Task: estimate the r2SCAN meta-GGA result for La<sub>2</sub>Ni<sub>4</sub>CoSi<sub>3</sub> (P-4m2, #115) ([100]–[001] shear strain: +5.4%).
Answer: net magnetic moment 0.23 μB per atom

Q: What does LAK give for Pt4NiAg (P4/mmm) (spins ferromagnetic)?
A: The net magnetic moment is 0.33 μB per atom.

Q: What does BLYP give for Fe5Si (P-62m) (+1% biaxial strain in the (0001) plane)?
A: The net magnetic moment is 1.93 μB per atom.

Q: What does DFT (PBEsol) give for Fe4CoIn2 (R-3m) (+1.5% uniaxial strain along [0001])?
A: The net magnetic moment is 1.43 μB per atom.

Task: estimate the PBEsol+SOC result for Co2CrGaO6 (R3).
Answer: net magnetic moment 0.30 μB per atom

Task: estimate the DFT-LDA result for MnFeGe (Pmmn) (+2.4% biaxial strain in the (001) plane).
Answer: net magnetic moment 1.49 μB per atom

Task: estimate the DFT (PBEsol) result for Al5CoPd3Pt (Pmm2).
Answer: net magnetic moment 0.04 μB per atom

Task: estimate the r2SCAN meta-GGA result for CrPt<sub>5</sub>P (P4/mmm, #123) (spin-polarized, FM).
Answer: net magnetic moment 0.49 μB per atom

Q: What does rev-vdW-DF2 give for SnVS<sub>4</sub> (R3m, #160)?
A: The net magnetic moment is 0.12 μB per atom.

Q: What does r2SCAN meta-GGA give for Ta<sub>2</sub>Fe<sub>3</sub>Ni<sub>4</sub> (C2/m, #12)?
A: The net magnetic moment is 0.88 μB per atom.

Task: estimate the AM05 result for Fe2NiZnC (P4/mmm) (spins parallel).
Answer: net magnetic moment 0.55 μB per atom

Q: What does r2SCAN meta-GGA give for CrPt<sub>4</sub>Au<sub>3</sub> (I4/mmm, #139)?
A: The net magnetic moment is 0.44 μB per atom.